Calculated properties

According to DFT-r2SCAN, Sr8Co3N8 (C2/m) has a mean Bader basin volume V_Bader of Sr of 18.9 Å^3, a mean Bader basin volume V_Bader of Co of 18.8 Å^3 and a mean Bader basin volume V_Bader of N of 18.7 Å^3.